Simulation summary

## Ga3BO6 (space group Cm, #8)
DFT (r2SCAN) results
m_e*: 0.40 mₑ

## Li-Y-Pd-Sn compound LiYPdSn (space group F-43m, #216)
r²SCAN+rVV10 results
m_e*: 0.60 mₑ

## K2NiF4-type Ca2GeO4 (space group I4/mmm, #139)
DFT (r2SCAN) results
m_e*: 0.45 mₑ

## ScHS (space group P-6m2, #187)
r²SCAN+D4 results
m_e*: 0.87 mₑ

## lead hafnium titanium oxide Pb2HfTiO6 (space group I4mm, #107)
DFT (r2SCAN) results
m_e*: 1.08 mₑ

## WO2Cl2 (space group Fmm2)
r²SCAN+rVV10 results
m_e*: 1.67 mₑ

## strontium lead selenide Sr3PbSe4 (space group I4/mmm, #139)
r²SCAN+rVV10 results
m_e*: 0.24 mₑ

## NaSrAs (space group Pnma)
DFT (r2SCAN) results
m_e*: 0.44 mₑ

## Na2BaSbH (space group P4/mmm, #123)
r²SCAN+rVV10 results
m_e*: 0.41 mₑ

## thallium copper scandium chloride Tl2CuScCl6 (space group Fm-3m, #225)
DFT (r2SCAN) results
m_e*: 2.31 mₑ

## thallium silver iodide TlAgI2 (space group I4/mcm, #140)
r²SCAN+rVV10 results
m_e*: 0.45 mₑ

## zinc-blende CuCl (space group F-43m)
DFT (r2SCAN) results
m_e*: 0.29 mₑ
experimental value: electron mass 0.4 m_e (cubic (Td), single crystal)

## NbSeBr (space group C2/m)
r²SCAN+D4 results
m_e*: 1.24 mₑ

## NbOI2 (space group C2, #5)
DFT (r2SCAN) results
m_e*: 0.73 mₑ

## SrPbHf2O6 (space group Imm2)
DFT (r2SCAN) results
m_e*: 0.52 mₑ

## lanthanum magnesium iodide LaMg2I7 (space group C2/m, #12)
DFT (r2SCAN) results
m_e*: 1.37 mₑ

## potassium indium sulfide KInS2 (space group R-3m, #166)
r²SCAN+rVV10 results
m_e*: 0.34 mₑ

## Co2Ge3Te3 (space group R-3, #148)
r²SCAN+rVV10 results
m_e*: 0.76 mₑ

## YSnSbO6 (space group Pna21, #33)
DFT (r2SCAN) results
m_e*: 0.39 mₑ

## thallium bismuth sulfide TlBiS2 (space group P63/mmc, #194)
r²SCAN+rVV10 results
m_e*: 0.21 mₑ

## NiAl2O4 (space group Imma)
r²SCAN+U results
m_e*: 4.99 mₑ

## In2O2(CN2) (space group P-3m1, #164)
DFT (r2SCAN) results
m_e*: 0.42 mₑ

## h-MgO (space group P63/mmc)
DFT (r2SCAN) results
m_e*: 0.38 mₑ

## mercury scandium iodide HgScI5 (space group I-4, #82)
r²SCAN+rVV10 results
m_e*: 1.32 mₑ

## lutetium zinc sulfide Lu2ZnS4 (space group Fd-3m, #227)
DFT (r2SCAN) results
m_e*: 0.27 mₑ

## NbSe2Br2 (space group C2/m)
DFT (r2SCAN) results
m_e*: 0.67 mₑ

## Ba3SeS2 (space group P-3m1)
DFT (r2SCAN) results
m_e*: 0.45 mₑ

## lithium thallium oxide LiTlO (space group R-3m, #166)
DFT (r2SCAN) results
m_e*: 0.38 mₑ

## AuCrTeSe (space group R3m, #160)
r²SCAN+rVV10 results
m_e*: 0.70 mₑ

## bismuth magnesium telluride Bi2Mg2Te5 (space group P-3m1, #164)
r²SCAN+rVV10 results
m_e*: 0.26 mₑ

## CuBS2 (space group I-42d, #122)
DFT (r2SCAN) results
m_e*: 0.46 mₑ

## Ba2Pb(BO3)2 (space group C2/m)
DFT (r2SCAN) results
m_e*: 0.89 mₑ